With PBEsol + harmonic transition-state theory on rescaled r2SCAN geometries and vibrations, we obtain for F migration by the interstitial mechanism in TiSi [Pnma] (in the slowest direction, along [001]) (remark: not checked against measurements; most of the impurity would be trapped at vacancies, so a measured diffusivity would be lower) a log₁₀ D (D in m²/s) at 100 °C of -27.0, a log₁₀ D (D in m²/s) at 400 °C of -17.6, a log₁₀ D (D in m²/s) at 800 °C of -13.3, a diffusion E_a (local Arrhenius slope, 400 °C) of 1.55 eV and a log₁₀[D₀/(m² s⁻¹)] at 400 °C of -6.1.

With CCSD(T)//ωB97X-D3(BJ), we obtain for the gas-phase dissociative electron attachment e⁻ + ZnCp → Zn + Cp⁻ (remark: not checked against measurements) a thermochemical threshold E_th(0 K) of -0.87 eV.

With HSE06, we obtain for a vacant boron site adjacent to the hydrogen interstitial in h-BN [P6_3/mmc] (at the measured lattice, charge -1, spin 1/2, about C2v symmetry, nucleus: B with 3 N at 1.39 to 1.47 Å, 1.39 Å from the atom with the most spin, mean of 2 alike) (remark: in a test radical the isotropic part was over 25% off the all-electron value) an A(¹¹B) principal value (smallest in magnitude) of -2.76 MHz, a middle ¹¹B hyperfine tensor eigenvalue (ordered by magnitude) of -10.6 MHz, a largest-magnitude principal value of the ¹¹B hyperfine tensor of -14.3 MHz and a core-polarization contribution to the ¹¹B isotropic hyperfine coupling constant of 1.65 MHz.

With r2SCAN, we obtain for a Ga atom (bonded to 4 O; 2.71 Å from the defect) at interstitial H (charge +1; as a hydroxyl; nearest metals Ga at 2.4 Å, Ga at 2.5 Å, Ga at 2.6 Å, Ga at 2.7 Å and Ga at 3.2 Å) in amorphous Ga2O3 (remark: not checked against measurements; a learned potential made the glass; without the cell's charged background, about 0.2 eV higher per unit of positive charge; with the core hole its sign may differ) an initial-state chemical shift of the Ga 1s binding energy from its mean in the defect-free film of 0.20 eV and a Ga 1s binding energy shift without final-state effects, relative to the same atom in the absence of the defect of 0.23 eV.

Calculations on O-deficient, Mn-doped monoclinic Hf0.5Zr0.5O2 (P21/c), 9.38% of cation sites holding Mn and 4.69% of O sites empty for charge neutrality (fully relaxed Zr15Hf14Mn3O61 supercell, one special quasi-random structure) with r2SCAN+rVV10 yield an effective coordination number of oxygen of 3.4 and an average bond length of O of 2.128 Å.

Calculations on Mo4 cluster on Ti(0001) (lowest total energy among the structures sampled, no cluster-surface reaction) with r2SCAN+rVV10 (remark: this method missed its lab check; rests on an intact structure that is metastable against reacting with the surface; the slab's magnetism may be an artefact) yield an energy released per atom when isolated adatoms aggregate into the cluster (positive if exothermic) of 0.76 eV, a binding energy of one atom to the rest of the adsorbed cluster, relative to an isolated adatom (positive if bound) of 1.15 eV, an E/atom above the bulk metal of 1.17 eV, an average energy per atom needed to remove all atoms of the cluster from the surface to vacuum as free atoms of 4.81 eV and an E_frag (2 + 2 atoms, fragments adsorbed) of 1.28 eV.

Calculations on surface decomposition of SiH2Cl2* to SiH2Cl* + Cl* on the Si termination of Mo5Si3(110) with rev-vdW-DF2 (remark: this method missed its lab check; it probably has a faster way to split) yield an activation energy from the adsorbed reactant of 1.06 eV and an energy of the activated complex relative to the reactant in the gas phase of -0.31 eV.

With r2SCAN + Landauer transport, we obtain for the fcc Rh(111) / CsCl-type RhAl(110) junction (listed from the bottom up, matched at 10:5 surface cells, strained by up to 2.4%, close-packed rows parallel) (remark: this method missed its lab check on sharp joins of pure metals; an idealized interface; it has moments that may be an artifact) a RA product of 2.29 fΩ m², a mean reflection coefficient for electrons arriving from the bottom Rh layer of 88.0 %, a mean reflection probability, electrons incident from upper RhAl of 34.3 % and an area-normalized Landauer conductance of 0.2664 ×10¹⁵ S/m².

Calculations on the reaction 12/13 Al3Ta(s) + AlH3(N(CH3)3)(g) → 9/13 Al4C3(s) + AlN(s) + 12/13 TaC(s) + 6 H2(g) with rev-vdW-DF2 (remark: this method missed its lab check, putting depositions too far uphill) yield a ΔE_elec of reaction of -2.83 eV, a Gibbs reaction energy at 200 °C, all gases at 1 bar each of -6.45 eV, a Gibbs reaction energy at 300 °C, all gases at 1 bar each of -6.98 eV and a Gibbs reaction energy at 400 °C, all gases at 1 bar each of -7.53 eV.

With HSE06 on r2SCAN+rVV10 geometries, we obtain for barium-doped o-HfO2 (Pbcn), dopant content 3.12% of cation sites, compensating oxygen-vacancy content 1.56% of oxygen sites (polar-phase (001) in-plane lattice, ε_∥ = -3%, this phase in its lowest-energy epitaxial orientation, single quasirandom Hf31BaO63 supercell) (remark: not checked against measurements) a calculated energy gap (counting any defect levels) of 5.60 eV.

With B2GP-PLYP-D3(BJ)//ωB97X-D3(BJ), we obtain for the gas-phase ion-pair formation e⁻ + InMe2(NHMe) → InMe(NHMe)⁺ + CH3⁻ + e⁻ (remark: not checked against measurements) a thermochemical threshold E_th(0 K) of 8.80 eV.

Calculations on an O atom (bonded to 1 In, 1 Ga and 2 Zn; 3.00 Å from the defect) at an O vacancy (charge 0; the missing O was bonded to 1 Ga and 2 Zn; nearest metals Ga at 1.5 Å, Zn at 1.6 Å, Zn at 2.6 Å, Ga at 2.9 Å and Zn at 3.7 Å) in amorphous In-Ga-Zn-O (In:Ga:Zn = 1:3:6) with r2SCAN (remark: such values missed their lab check; a learned potential made the glass; includes a lasting rearrangement of the glass) yield a ¹⁷O quadrupolar coupling constant C_Q of 4.43 MHz and a quadrupole asymmetry parameter η of 0.36.

Calculations on cleavage along the (001) plane of TiAl3 [I4/mmm] (D022 structure, cut between atomic planes 2.14 Å apart, with Al outermost on one side and Ti and Al on the other) with r2SCAN (remark: r2SCAN probably overstates the clean faces' magnetism) yield a cohesive stress at a rigid separation of 0.15 Å of 11.1 GPa, a cohesive stress at a rigid separation of 0.3 Å of 18.2 GPa, a cohesive stress at a rigid separation of 0.45 Å of 22.2 GPa, a cohesive stress at a rigid separation of 0.6 Å of 24.0 GPa, a cohesive stress at a rigid separation of 0.68 Å of 24.2 GPa and a cohesive stress at a rigid separation of 0.8 Å of 23.8 GPa.

Calculations on the gas-phase reaction PbI3 → PbI2 + I with a collision-limit estimate on ωB97M-V//PBE0-D3(BJ) (remark: not checked against measurements) yield a log10 k_∞ (s⁻¹), upper bound, 200 °C of 11.0, a log10 k_∞ (s⁻¹), upper bound, 300 °C of 11.9 and a log10 k_∞ (s⁻¹), upper bound, 400 °C of 12.6.

Calculations on a vacant oxygen site adjacent to a vacant oxygen site in HfO2 [Pca2_1] (global-minimum configuration found for each charge state) with HSE06 (remark: its two charges lie on unlike sites or axes; not checked against measurements) yield an ε(0/-2) − E_VBM at ΔV/V = -1.5% (hydrostatic) of 5.217 eV, an ε(0/-2) − E_VBM at ΔV/V = +1.5% (hydrostatic) of 5.143 eV, a Fermi level above E_V at which the stable charge state changes between 0 and -2, with -2% biaxial strain in the (001) plane of 5.105 eV, a Fermi level above E_V at which the stable charge state changes between 0 and -2, with +2% biaxial strain in the (001) plane of 5.211 eV, a defect level E(0/-2) − E_v, uniaxially stressed along [100] to -1% strain of 5.131 eV and a defect level E(0/-2) − E_v, uniaxially stressed along [100] to +1% strain of 5.217 eV.

Calculations on the reaction NiCp(NO)* + H* → Ni(NO)* + CpH* on Ni-terminated δ-Ni2Si(100) (axes b < a < c) with optB88-vdW//rev-vdW-DF2 (remark: this method puts whole depositions too far uphill) yield an energy change of the surface reaction, each species adsorbed on its own of -0.18 eV.